DFT results

The reaction SiMe2(nBu)(NMe2) → C8H20NSi* + H* (by C-H scission, with the H going to the surface's N; SiMe2(nBu)(NMe2) = butyl(dimethylamino)dimethylsilane) on pristine TiN(100) (10 Pa gas pressure, 1.16 nm² cell) was studied in transition-state theory on r2SCAN+rVV10 (remark: this method missed its lab check on sticking probabilities; crowded by its periodic images; the product can fall back, so it assumes a further step that takes 1 s; with estimated vibrations), where its log10 of the site-normalised net rate (s⁻¹) at 150 °C, parallel reactions not considered equals -9.6, its log10 of the site-normalised net rate (s⁻¹) at 250 °C, parallel reactions not considered equals -10.2, its log10 of the site-normalised net rate (s⁻¹) at 350 °C, parallel reactions not considered equals -11.4 and its log10 of the site-normalised net rate (s⁻¹) at 450 °C, parallel reactions not considered equals -12.2.

Within GGA-PBEsol, (C, O)-codoped wurtzite Al0.67Sc0.33N (2.08% and 2.08% of anion sites, respectively) (unstressed, disorder represented by a single Al32Sc16CN46O quasirandom cell) is found to have a static relative permittivity εr normal to c at constant strain of 10.05 and an ε∥(0) for E ∥ c at fixed strain of 14.57.

the second transition state in the aqueous cleavage of the Si-Cl bond of SiCl(OH)2-Cl by HF (3 further explicit waters, etchant at 1 mol/L, associative path; at this point: Si-Cl breaks) was studied in ωB97M-V/SMD//B3LYP-D4, where its Wiberg bond index (WBI) for the Si-Cl bond to the departing group equals 0.39, its central Si atomic charge (IAO) equals 1.74 e and its charge of the departing Cl atom in the intrinsic atomic orbital basis equals -0.67 e.

Lithium on a lattice site in alpha-Ge (net charge: -1, unpaired electrons: 2, free-carrier scattering omitted) was studied in r2SCAN + T-matrix and Boltzmann transport (remark: this method missed its lab check on dopants that give free carriers; leaves out scattering by the defect's spin or reorientation; rough, as its electronic state depends on the k-points; rough, as an atom is too loosely held to be harmonic), where its lattice thermal conductivity κL (300 K, 1e17 defects/cm³) equals 60.1 W/m·K, its lattice thermal conductivity at 300 K for a defect concentration of 1 × 10¹⁸ cm⁻³ equals 58.1 W/m·K, its 300 K lattice thermal conductivity at a defect density of 1E19 cm-3 equals 47.0 W/m·K and its kph (300 K, defect conc. 1e20 cm⁻³) equals 23.9 W/m·K.

Within GGA-PBEsol, Ir2Si (Pnma, no. 62) (DFT-r2SCAN optimised structure, b0 < a0 < c0) is found to have a G/A (ballistic) across (111) of 0.447 ×10¹⁵ S/m².

Within r²SCAN, GaAs (F-43m) with C on 3.7% of the As sites (8.1×10²⁰ cm⁻³) (periodic array of neutral dopants, at the undoped r2SCAN lattice) (remark: not checked against measurements) is found to have a change in the Fermi level's distance below the VBM on including SOC (rigid bands of the undoped host holding as many holes) of 0.097 eV.

[YCl2(OH)(H2O)4](aq) (pentagonal bipyramidal, S = 0) was studied in ωB97M-V/SMD//B3LYP-D4 with 12 explicit outer waters (remark: a species may have a lower form), where its Σq_IAO(outer H2O) equals 0.06 e.

The γ-line for a rigid shift of 1/2[1-10] on the (110) plane of MgO (Fm-3m, no. 225) (εzz = +3% (z ∥ plane normal), enthalpy at the corresponding fixed σzz) was studied in r²SCAN (remark: not checked against measurements), where its γ_usf with in-plane atomic positions held fixed and relaxation along the plane normal equals 791 mJ/m², its fractional slip displacement at the energy maximum, relaxed only along the plane normal equals 0.5 and its peak restoring shear stress from the GSFE curve, normal-only relaxation equals 10.98 GPa.

An In atom (bonded to 5 O; 3.15 Å from the defect) at an O vacancy holding one H (charge +1; as H on metal; the missing O was bonded to 1 In, 1 Ga and 2 Zn; nearest metals Ga at 1.9 Å, Zn at 2.3 Å, Zn at 2.4 Å, In at 2.5 Å and Zn at 3.2 Å) in amorphous InGaZnO4 was studied in r²SCAN (remark: such values missed their lab check, which had only other elements; a learned potential made the glass), where its ¹¹⁵In NQCC (C_Q) equals 314 MHz and its ηQ equals 0.48.

the reaction Ti(N(CH3)2)4* → Ti(N(CH3)2)3* + N(CH3)2* on Si-terminated C54-TiSi2(111) precovered with 17.6 Ti per nm² (in-plane cell area 1.82 nm²) was studied in harmonic transition-state theory on optB88-vdW//rev-vdW-DF2 (remark: the same calculation in rev-vdW-DF2 missed its lab check on clean surfaces' barriers; the barrier may be too high, as the path starts above the reactants' lowest state; the program warned about an electronic state; may be too fast, as any rise to the separated fragments isn't counted), where its log10 of the reactive sticking probability at 300 °C equals 0.0.

the hydrolysis of the Si–C bond of SiF3-CH3 (a low-k organosilicate cluster model) in aqueous solution (extra explicit H2O: 4, medium: pure water, mechanism: associative) was studied in DLPNO-CCSD(T)/CBS//B3LYP-D4 plus ωB97M-V/SMD solvation (remark: this method missed its lab check), where its ΔGRC relative to isolated reactants (T = 25 °C) equals 30.2 kJ mol⁻¹, its Gibbs free energy change at 25 °C from the separated reactants to transition state 1 (Si-O bond-forming step) equals 48.2 kJ mol⁻¹, its ΔG of the first intermediate (adduct) vs. separated reactants at 25 °C equals 38.3 kJ mol⁻¹, its G(TS2) − G(separated reactants) for H transfer at 25 °C equals 45.5 kJ mol⁻¹, its free energy of intermediate 2 (an adduct) with respect to the isolated reactants at 25 °C equals 48.0 kJ mol⁻¹ and its Gibbs energy of the third transition state relative to the separated reactants (Si-C breaks and H transfer, 25 °C) equals 165.2 kJ/mol.

Within PBEsol ΔSCF on HSE06 geometries, an O atom (bonded to 2 Si at 1.69 to 1.70 Å with an angle of 115°; 2.3 Å from the defect's centre; 2.1 Å into the amorphous Si3N4 from the interface) at a Si dangling bond (backed by three N) (charge 0; spin moment 1 μB; 2.3 Å into the amorphous Si3N4 from the interface) in a stack of model structure 2 for Si3N4 capped with SiO2 (remark: atoms' shifts narrowly missed their lab check; one small model of the interface; the mean of any spin-split line; includes this model's interface dipole) is found to have an oxygen 1s binding energy minus its average over the interior of the amorphous SiO2 lacking the defect of -0.73 eV.

An O atom (bonded to 1 In and 3 Zn; 2.70 Å from the defect) at interstitial H (charge -1; as H on metal; nearest metals Zn at 1.7 Å, Zn at 1.8 Å, In at 2.7 Å, Zn at 2.7 Å and Zn at 2.9 Å) in amorphous oxide of In and Zn in the atomic ratio 1:3 was studied in HSE06 on r2SCAN geometries (remark: such values missed their lab check; a learned potential made the glass; usually not the lowest form at this charge), where its ¹⁷O C_Q equals 3.03 MHz.

Within GGA-PBEsol, a single Mo adatom at a B step (with a triangular microfacet) of Rh(111) (remark: the same calculation in r2SCAN+rVV10 missed its lab check on metal adatoms; one such structure, met by chance) is found to have an adsorption energy from the isolated gas-phase atom, surface-incorporated or rearranged configuration of -6.978 eV.

Within scalar-relativistic MP2, the Ru–Xe pair (neutral atoms, isolated) (spin-polarized (unrestricted), lowest state found) (remark: less sure, as one determinant describes the pair poorly; unlike r2SCAN's) is found to have a Nα − Nβ at R = 0.7 Å of 2.

Interstitial Fe in zinc-blende SiGe (F-43m) (an ordered alloy, charge 0, spin 1, about Td symmetry, nucleus: Ge with 4 Si at 2.39 to 2.42 Å and 1 Fe at 2.80 Å, 2.8 Å from the atom with the most spin, mean of 6 alike) was studied in HSE (remark: the isotropic part lacks core polarization), where its germanium-73 hyperfine tensor eigenvalue closest to zero equals -3.76 MHz, its germanium-73 hyperfine tensor eigenvalue with the middle absolute value equals -5.13 MHz and its ⁷³Ge A-tensor eigenvalue of largest magnitude equals -5.34 MHz.